r²SCAN gives AlB2-type NbB2 a resistivity times mean free path, ρλ (along c) of 5.887 10⁻¹⁶ Ω m².
BEEF-vdW gives Hf2C (#164) a volume of 16.5 Å³/atom.
GGA-PBEsol predicts that Al4CuW (#139) has an elastic constant C33 of 288.5 GPa, an elastic constant C44 of 80.54 GPa, a Drude plasma energy (mean over directions) of 4.413 eV, a Drude plasma energy (in the basal plane) of 4.208 eV, a Drude plasma energy (along c) of 4.796 eV and a resistivity times mean free path, ρλ (mean over directions) of 24.02 10⁻¹⁶ Ω m².
PET-OMat-S (machine-learned potential) predicts that ZnSrSO5 (#15) (remark: without LO-TO splitting) has a top optical phonon of 747 cm-1.
vdW-DF-cx predicts that ZrSi2 (P21/m) has a density of states within about 0.4 eV of the Fermi level of 0.291 states/eV per atom.
GGA-PBEsol predicts that VAg3Te4 (#215) (biaxial ε_∥ = +1%, (110) plane) has a volume of 31.2 Å³/atom.
PET-OMat-S+D3(BJ) (machine-learned potential) gives In2IBr (P-1) a bulk modulus of 14 GPa.
OFR2 gives Au2RuCo (#119) (fixed RuRhAu2 cell) a net moment of 0.95 μB/atom.
vdW-DF2 predicts that Ca2Cs2AsSb (#99) has a volume of 42.7 Å³/atom.
revTPSS predicts that SnGeSi (#156) (biaxial ε_∥ = +2%, (0001) plane) has a density of states within about 0.2 eV of the Fermi level of 0.045 states/eV per atom.
SCAN predicts that RuHfK2O6 (#225) (remark: doubtful: it includes the strain energy of another functional's geometry) has an energy of formation of -2.19 eV/atom.
GGA-PBEsol predicts that ZnCo2Sc3 (#123) has a lattice constant a of 3.103 Å, a lattice constant c of 9.789 Å, a density of 5.605 g/cm³, a mean distance to the nearest neighbour of 2.692 Å and a mean distance from Co to its 8 nearest neighbours of 2.672 Å.